| compound | symmetry | system | method | ωp,intra [eV] |
|---|---|---|---|---|
| BaPd2Bi2 | P4/nmm | - | r²SCAN+rVV10, from the optical spectrum | 3.98 |
| cubic Li8Pt4GaSb3 | P-43m | - | r²SCAN, from the optical spectrum | 5.01 |
| CaZnAl2 | Cmcm | - | r²SCAN, from the optical spectrum | 3.92 |
| tetragonal Pt3In4 | P4/mmm | - | r²SCAN, from the optical spectrum | 6.91 |
| PdAl2 | Fm-3m | wavelength: 633, thickness: 10 | PBE, from the optical spectrum | 8.27 |
| tetragonal BaTl4Pb4 | I4/mmm | - | r²SCAN+rVV10, from the optical spectrum | 4.04 |
| Nb5N7 | Immm | wavelength: 633, thickness: 200 | PBEsol, from the optical spectrum | 4.47 |
| LiAuIn4 | P4/nbm | - | r²SCAN, from the optical spectrum | 6.63 |
| trigonal YGeI | P-3m1 | - | r²SCAN+rVV10, from the optical spectrum | 3.40 |
| hexagonal Y2PtAs2 | P63mc | - | r²SCAN, from the optical spectrum | 1.87 |
| orthorhombic HfWSi | Pnma | - | r²SCAN, from the optical spectrum | 3.32 |
| orthorhombic PtZnGe | Pnma | wavelength: 633, thickness: 10 | PBEsol, from the optical spectrum | 6.38 |
| trigonal AgTe2 | P-3m1 | - | r²SCAN+rVV10, from the optical spectrum | 6.97 |
| orthorhombic Li4Al4Si3 | Immm | wavelength: 300, thickness: 10 | PBEsol, from the optical spectrum | 5.43 |
| tetragonal CaIr2Si2 | I4/mmm | wavelength: 800, thickness: 10 | PBEsol, from the optical spectrum | 4.50 |
| hexagonal ZrPtP | P-6m2 | - | r²SCAN, from the optical spectrum | 4.50 |